[HSEsol] LiLuNiGe [F-43m]: calculated bandgap = 0.80 eV
[HISS] Ta3CrAl2C2 [P3m1], +1% biaxial strain in the (0001) plane: volume = 13.4 A^3/atom
[rev-vdW-DF2] CCl4 [Fdd2]: formation enthalpy = -0.28 eV atom⁻¹
[SevenNet-0 (machine-learned potential)] Pt2Cu3Au3 [Pm], Pm order with 43% unlike pairs: incompressibility = 149 GPa